First-principles data

Cs2H2FCl3 (space group Fmm2) / DFT (r2SCAN) (remark: without LO-TO splitting) / top optical phonon: 2832 cm-1
ZrVAs₂ (space group P6₃mc) / TM (remark: not the ground state; doubtful: it includes the strain energy of another functional's geometry) / energy of formation: -0.8 eV/atom
Si₂S₃O (space group C2) / PET-OMAD-S (machine-learned potential) / lowest optical phonon at the zone centre (negative if imaginary): 96.30 cm⁻¹
Ge₇S₅SeTe (space group R3m) / DFT (r2SCAN) / calculated band gap: 0.3 eV
BaInAl2Ge (space group Imm2) / DFT-PBEsol / phonon-limited resistivity at 300 K: 32 μΩ cm
NaRhSSe (space group R3m) / DFT-PBEsol / mean electron mass: 0.29 m_e
CaCl2-type germanium dioxide, at 4.5 GPa / DFT (LDA) / lowest optical phonon at the zone centre (negative if imaginary): 134.7 cm⁻¹
Cd₂Ga₂O₅ (space group R3m), on the lattice of Cd2In2O5 / SCAN+rVV10 (remark: doubtful: the gap is so narrow that the bands may be crossed or inverted) / calculated band gap: 0.1 eV
Ta3V2N5 (space group P-6m2) / hybrid DFT (HSE06) / density of states within about 0.2 eV of the Fermi level: 0.046 states/eV per atom
Ti₃TaAl₂C₂ (space group P3m1) / DFT-PBEsol / density of states within about 0.2 eV of the Fermi level: 0.368 states/eV per atom
Ag₂CdGeSe₂Te₂ (space group Fmm2) / DFT-PBEsol (remark: without LO-TO splitting) / top optical phonon: 237 cm-1
MnNi₅ (space group P6̄m2) / AM05+SOC / net moment: 0.7 μB/atom
Ba2SrAs2 (space group P-3m1), -1.5% biaxial strain in the (0001) plane / MGGAC / calculated smallest direct gap: 1.357 eV
InGaPSb (space group P3m1), -2% biaxial strain in the (0001) plane / DFT-PBEsol / volume: 26 Å³/atom
LaHf₂Zn (space group P4/mmm) / DFT-PBEsol / phonon-limited resistivity at 300 K: 37 μΩ cm
NaInI4 (space group I-4) / DFT-PBEsol / hole mass (harmonic mean over directions): 1.185 m_e / elastic constant C11: 4.62 GPa / elastic constant C12: 3.24 GPa / elastic constant C13: 4.00 GPa / elastic constant C33: 4.29 GPa